crystal & symmetry & system & functional & calculated gap between filled and empty levels [eV] \\
\hline
scheelite-type LuVO4 & I41/a & Ag substituting for V, 1 in 4 & HISS & 2.563 \\
chalcopyrite CuBS2 & - & rhenium-on-copper substitution, 25% Re doping & mBEEF & 0.000 \\
AgInS2 & R3m & Sn substituting for In, 14.3% Sn & DFT (PBEsol) & 0.000 \\
InCu4Gd & No. 216 & hafnium-on-gadolinium substitution, 1/4 substitution & HSE12s & 0.000 \\